Crystal  Symmetry  Case  Theory  Remark  Result
a 5-atom Pd cluster on bare rutile TiO2(110)  -  lowest flat-lying form  r2SCAN+rVV10  depends on the slab's thickness  minimum Pd-Pd interatomic distance in the cluster 2.47 angstrom; d_min to surface O 2.15 angstrom; sum of the Bader charges of the cluster atoms 0.59 e; net Hirshfeld spin moment of the cluster 0.0 μB; cluster–support adhesion energy, E_adh (gas-phase cluster fixed in the adsorbed geometry as reference, positive for binding) 5.69 eV
adsorbate-free cubic-phase TaN(100) with structural distortion  -  surface Ta atom (bonded to 5 N, and to Cl of the adsorbate; 0.6 Å below the adsorbate-free surface's top heavy atom; one of 3 alike) beside intact adsorbed SiHCl3, adsorption density 0.65 nm⁻²  r2SCAN+rVV10  the thin slab distorts; the surface is metastable, as it has a lower form; partly dissociated, with a bond stretched by over 18%; at best metastable, as a reacted form is lower  d_min(Ta–N) 2.17 angstrom; longest Ta-N bond distance 2.29 angstrom; d(Ta–Cl_ads) 2.52 angstrom
amorphous Ga-Zn-O with Ga:Zn = 2:1  -  Ga atom (bonded to 4 O; 3.89 Å from the defect) at interstitial H (charge +1; as a hydroxyl; nearest metals Ga at 2.2 Å, Ga at 2.4 Å, Ga at 2.6 Å, Ga at 3.1 Å and Zn at 3.3 Å)  LAK on r2SCAN geometries  such values missed their lab check; a learned potential made the glass  ⁷¹Ga quadrupolar coupling constant C_Q 20.5 MHz
(10-14)-oriented MnCl2 surface  -  reaction Mn* + 2 Cl* + 2 CH3COOH(g) → Mn vacancy + Mn(CH3COO)2(g) + 2 HCl(g) at a top Mn atom (originally bonded to 5 Cl), lateral cell area of 1.58 nm²  ωB97M-V//r2SCAN+rVV10  r2SCAN+rVV10 missed its lab check on which materials etch  overall reaction energy, normalised to the number of atoms removed 3.35 eV
amorphous In-Zn oxide (In:Zn = 5:1)  -  O atom (bonded to 3 In and 1 Zn; 3.71 Å from the defect) at an O vacancy (charge +2; the missing O was bonded to 1 In and 2 Zn; nearest metals Zn at 2.0 Å, Zn at 2.1 Å, In at 2.3 Å, Zn at 3.2 Å and In at 3.6 Å)  r2SCAN  such values missed their lab check; a learned potential made the glass  ¹⁷O C_Q -2.34 MHz; electric-field-gradient (EFG) asymmetry η 0.41
(101)-oriented alpha-cristobalite SiO2 with 4.9 Q3 Si-OH surface sites per nm²  -  band of the Si-O stretch of O bonded to Hf and Si (mixed with the antisymmetric Hf-O stretch of O bonded to Hf and Si; the lower in wavenumber of 2 such; one mode per cell) at the reacting site after the step Hf-O-H* + SiCl4 → Hf-O-SiCl3* + HCl (earlier: HfCl4 binds at O-H and loses Cl as HCl, then H2O replaces the grafted group's Cl with OH, releasing HCl (three times)), lateral cell size 1.6 nm²  PBEsol  such values missed their lab check in r2SCAN+rVV10; another conformer than in r2SCAN+rVV10; the product may have lower forms  ω_harm 998 cm^-1
reaction Ti(N(CH3)2)2Cl2* → Ti(N(CH3)2)Cl2* + N(CH3)2* on Al-terminated γ-TiAl(110) precovered with 7.3 Cl per nm²  -  simulation cell of 1.37 nm² in the surface plane  harmonic transition-state theory on rev-vdW-DF2  this method missed its lab check on clean surfaces' barriers; the layer has a lower arrangement that the search missed; the surface itself rearranges; counts from the reactant's rearranged layer; the top may be too high, as its layer is in a higher form than the reactant's; the search may have missed a lower arrangement of the layer; may include a further rebuilding of the surface; the layer is metastable; any barrier to entering the layer is left out; may be too fast, as any rise to the separated fragments isn't counted  log10 γ (reaction probability per gas-phase collision with the surface, no blocking by the layer, 300 °C) -8.2
Pd adatom on bare GaAs(110)  -  -  PBEsol  the same calculation in r2SCAN+rVV10 missed its lab check on metal adatoms; it lies within the top layers, so is no ordinary adatom  atomic adsorption energy with respect to the isolated atom (negative means binding) -4.160 eV
a-In–Ga–Zn–O with cation ratio In:Ga:Zn = 2:1:2  -  O atom (bonded to 4 In; to 3 In without the defect; 3.16 Å from the defect) at an O vacancy with one H 2.9 Å away (charge -1; as H on metal; the missing O was bonded to 2 Ga and 1 Zn; the metals nearest to the vacant site are In at 2.1 Å, In at 2.1 Å, Zn at 2.2 Å, Zn at 3.3 Å and Ga at 3.4 Å)  r2SCAN  not checked against measurements; a learned potential made the glass; it may ionize in a larger cell; metals trap two of the electrons, and in HSE06 such forms are almost never as stable as charge +1; includes a lasting rearrangement of the glass; without the cell's charged background, about 0.2 eV higher per unit of positive charge; with the core hole its sign may differ  initial-state ΔBE(O 1s) vs. the O mean in the defect-free film -0.29 eV; O 1s binding energy shift in the initial-state approximation, relative to the same atom without the defect -0.09 eV
a shorted capacitor of tetragonal (P4mm) PbTiO3 (001) on SrO-ended SrRuO3(001) and under Pt(001)  -  17 cation planes thick, ending in TiO2, cubic perovskite SrRuO3 and fcc Pt strained to fit the film, abrupt single-domain model, polarized away from the top interface, reached by spontaneous reversal from the opposite polarity, planes counted from the interface that the polarization points away from  r2SCAN+rVV10  not checked against measurements  Fermi-level density of states of cation layer 1 0.055 per eV per cation; Fermi-level density of states of cation layer 2 0.0055 per eV per cation; Fermi-level density of states of cation layer 3 0.0029 per eV per cation; Fermi-level density of states of cation layer 4 0.00012 per eV per cation; Fermi-level density of states of cation layer 5 9.5e-05 per eV per cation; Fermi-level density of states of cation layer 6 8.1e-06 per eV per cation
Cl loss from gas-phase ZrCl3(NiPr2)⁺ to give rearranged ZrCl2(NiPr2)⁺  -  -  ωB97M-V//ωB97X-D3(BJ)  not checked against measurements  dissociation energy D_0 3.13 eV
CaCuSn  #44  at the r2SCAN equilibrium geometry, lattice constants ordered a < c < b  r2SCAN+SOC  -  average carrier speed at the Fermi level 5.36 ×10⁵ m/s
interstitially incorporated Au in amorphous La2O3  -  mean over the most stable site of each cell  DD-PBE0 on r2SCAN geometries  not checked against measurements; a learned potential made the glass  charge-state transition level (1+/1-) referenced to the VBM 3.09 eV
free-standing (100) slab of antipolar orthorhombic (Pbca) Hf0.5Zr0.5O2 with 6 cation layers  -  1 HF adsorbed on each side of the slab per 27 Å² cell, Hf and Zr on alternating planes, indexed to a 10.0 × 5.2 × 5.1 Å bulk cell  r2SCAN+rVV10  not checked against measurements; sensitive to the arrangement of H; the k-mesh can miss a band edge  average bulk-based EA of the two surfaces 3.76 eV
non-crystalline HfO2 bearing 6.7 OH nm⁻², then with Cl in place of OH at 6.7 nm⁻²  -  recoil ejection of HfCl from the surface, HfCl (bridging ligands included) given a 15.38 eV kick normal to and out of the surface, 3 Hf-O, 3 Hf-Cl and 1 Cl-Hf bonds to the surface, Hf lying 3.66 Å below the top atom, 1.19 nm² lateral cell, 0 K, one MD run, desorbing fragment = kicked atoms with retained ligands, minus any that broke loose  r2SCAN molecular dynamics  may be off, as the trajectory didn't conserve energy well; a learned potential made the glass  sum of the atomic-sphere magnetic moments of the departing fragment at 179.74 fs 0.00 μB; sum of the atomic-sphere magnetic moments of the departing fragment at 227.74 fs 0.00 μB; sum of the atomic-sphere magnetic moments of the departing fragment at 296.69 fs 0.00 μB; sum of the atomic-sphere magnetic moments of the departing fragment at 376.18 fs 0.00 μB; sum of the atomic-sphere magnetic moments of the departing fragment at 436.18 fs 0.00 μB; sum of the atomic-sphere magnetic moments of the departing fragment at 505.14 fs 0.00 μB
adsorbate-free Ta(110)  -  surface Ta atom (bonded to H and 10 Ta, and to Si of the adsorbate; 0.1 Å above the adsorbate-free surface's top heavy atom) beside reacted SiH(NMe2)3 (split into C6H18N3Si (on Ta) and H (on Ta)), adsorption density 0.81 nm⁻²  r2SCAN on r2SCAN+rVV10 geometries  other products may be lower  ground-state QTAIM charge of Ta 0.27 e; QTAIM charge of Ta in the presence of the core hole, including the hole's charge -0.51 e
Al diffusion in bulk hcp Ru  -  -  PBEsol  the same calculation in r2SCAN missed its lab check  energy of substitutional Al relative to the lowest-energy Al configuration there 0.00 eV; energy of the Al_Ru–V_Ru pair relative to the most stable Al state there 2.81 eV
CH3 adsorbate on the Al3Sc(111) slab with mixed Al–Sc termination and a pre-existing Br adlayer of 8.6 atoms/nm²  -  simulation cell of 1.16 nm² in the surface plane  optB88-vdW//rev-vdW-DF2  the same calculation in rev-vdW-DF2 missed its lab check on clean surfaces  adsorption energy E_ads (negative = bound) -1.23 eV; change in adsorbate binding energy from the clean surface (positive = weakened, negative = strengthened) 0.92 eV
Rh  #225  Sn solute atom at the (111) surface, Sn substituting for a surface-layer Rh atom at the foot of the close-packed B-type step (triangular microfacet) on unreconstructed vicinal (332), terrace width 12.3 Å, one Sn per 8.0 Å of step  PBEsol  -  height h above the ideal (unrelaxed) step edge -1.95 angstrom; signed horizontal distance from the ideal, unrelaxed step edge (downhill positive) 0.90 angstrom; d_min(Sn-Rh) 2.64 angstrom
Ti2AlC  #194  vanadium interstitial  r2SCAN  not checked against measurements  V defect formation energy (reference: elemental bulk V) 1.92 eV
pristine (10-10) face of GaN  -  ordered monolayer of the phosphonic acid C12H27O3P (R-PO(OH)2 → RPO3H* + H*, R = dodecyl, H* on a surface anion), coverage 3.04 molecules nm⁻², 1 per surface cell  BEEF-vdW on rev-vdW-DF2 geometries  this kind of calculation missed its lab check; such changes were mostly too negative; protons moved, so the layer isn't quite the equation's product  coating-induced vacuum level shift without band bending 0.65 eV
alpha-Al2O3  -  Ge(Al)-Si(Al), charge -1, spin 1/2, about C3 symmetry, nucleus: Ge with 3 O at 2.04 Å, part of the defect and with the most spin  PBEsol on HSE06 geometries  this charge is never the stable one  ⁷³Ge quadrupolar coupling constant 137 MHz; ∫(ρ↑ − ρ↓) dV over the atom's Voronoi cell 0.523 electrons
a-HfO2 on a-In2O3  -  In atom (bonded to 5 O at 2.08 to 2.19 Å; 2.3 Å from the defect's centre; 1.3 Å into the amorphous In2O3 from the interface) at an O vacancy (charge +2; 2.6 Å into the amorphous In2O3 from the interface) in a stack  HSE06  one small model of the interface; includes a wider rearrangement of the stack  q_IAO(In) in the ground state 1.19 e
CoH(PF3)4(g) + 2 SiH3N(CH3)2(g) → CoSi2(s) + 4 PF3(g) + 2 CH3NCH2(g) + 9/2 H2(g)  -  -  RPBE//rev-vdW-DF2  this method missed its lab check, putting depositions too far uphill  reaction energy from total electronic energies 2.55 eV; Gibbs free energy change at 200 °C for gaseous reactants and products each at 1 bar -3.08 eV; Gibbs free energy change at 300 °C for gaseous reactants and products each at 1 bar -4.10 eV; Gibbs free energy change at 400 °C for gaseous reactants and products each at 1 bar -5.11 eV
Ir  #225  cleavage along a (111) plane decorated with H interstitials, hydrogen sheet concentration 15.63/nm², equivalent to 1 in each primitive planar cell, neutral supercell, split at an interlayer distance of 2.22 Å  r2SCAN  -  cleavage stress σ at an opening of 0.25 Å (unrelaxed) 18.1 GPa; cleavage stress σ at an opening of 0.32 Å (unrelaxed) 18.5 GPa; cleavage stress σ at an opening of 0.45 Å (unrelaxed) 17.2 GPa; cleavage stress σ at an opening of 0.65 Å (unrelaxed) 13.2 GPa; cleavage stress σ at an opening of 0.9 Å (unrelaxed) 8.42 GPa; cleavage stress σ at an opening of 1.4 Å (unrelaxed) 3.70 GPa
trigonal Te  #152  K(i) center, Δμ_i = 0 for all elements, relative to the elemental phases  HSE06  an unsure finite-size correction; a lower state may be missing; not checked against measurements  defect formation enthalpy with the Fermi energy at midgap 0.06 eV; preferred defect charge q with the electron chemical potential at mid-gap 1 e; defect formation energy at the valence band maximum (q = +1) -0.24 eV
Al8SbAs7  F-43m  S on Sb's site, an ordered alloy  r2SCAN with HSE06 band edges  this method missed its lab check  maximum stable charge state 1 e; lowest stable net charge 0.00 e
amorphous Ga-Zn-O with Ga:Zn = 5:1  -  O atom (neighbours Ga at 1.89 Å (which has 3 O), Ga at 1.98 Å (5 O), Ga at 2.06 Å (5 O); 3.02 Å from the defect) at an O vacancy (charge 0; the missing O was bonded to 3 Ga and 1 Zn; nearest metals Ga at 1.4 Å, Ga at 1.8 Å, Zn at 2.6 Å, Ga at 2.8 Å and Ga at 3.5 Å)  r2SCAN  not checked against measurements; a learned potential made the glass; includes a lasting rearrangement of the glass; with the core hole its sign may differ  initial-state ΔBE(O 1s) vs. the O mean in the defect-free film -0.90 eV; O 1s binding energy shift in the initial-state approximation, relative to the same atom without the defect -0.64 eV
gas-phase dissociation Se(tBu)2⁻ (in loosely held pieces) → Se(tBu)⁻ + tBu  -  -  ωB97M-V//ωB97X-D3(BJ)  not checked against measurements; the ion is at best metastable  dissociation energy D_0 0.27 eV
amorphous In-Ga-Zn oxide (In:Ga:Zn = 3:2:1)  -  H atom (of a hydroxyl; nearest O at 1.054 and 1.40 Å; its O has Ga at 1.86 Å (which has 5 O), Ga at 2.02 Å (5 O)) at an O vacancy with two H 2.1 and 4.1 Å away (charge +2; as one H on metal and a hydroxyl; the missing O was bonded to 1 In and 2 Ga; the metals nearest to the vacant site are Ga at 2.4 Å, In at 2.5 Å, Ga at 2.6 Å, In at 3.2 Å and In at 3.3 Å)  LAK on r2SCAN geometries  such values missed their lab check, which had only other elements; a learned potential made the glass  quadrupolar coupling C_Q(²H) 0.092 MHz; electric-field-gradient (EFG) asymmetry η 0.14
rutile SnO2  #136  Mn(Sn) center, charge +1, spin 2, about C2v symmetry, nucleus: Sn with 6 O at 2.02 to 2.25 Å, 3.94 Å from the atom with the most spin, mean of 2 alike  HSE06  -  ∫(ρ↑ − ρ↓) dV over the atom's Voronoi cell -0.005 electrons; net s-electron spin within the atom's projector augmented-wave sphere -0.002 electrons; atomic p spin population ρ_p (PAW sphere) -0.005 electrons; atomic d spin population ρ_d (PAW sphere) -0.003 electrons; N_f↑ − N_f↓ in the atom's PAW sphere 0.001 electrons
the reaction Zr(MeCp)* → Zr(cyclo[C(CH2)CHCHCHCH])* + H* on Al-terminated D023-ZrAl3(110)  -  -  r2SCAN+rVV10//rev-vdW-DF2  this method puts whole depositions too far uphill  surface reaction energy ΔE, each adsorbate in its own cell 0.26 eV